Computed values

r2SCAN+rVV10 gives SiHCl3 adsorbed on a free monolayer of MoS2 (coverage 0.72 per nm², intact) a minimum nonbonded Cl(ads)···S(surf) distance of 3.72 Å, a largest Si-Cl bond length change, adsorbed minus free molecule of 0.001 Å and a largest Si-H bond length change, adsorbed minus free molecule of 0.000 Å.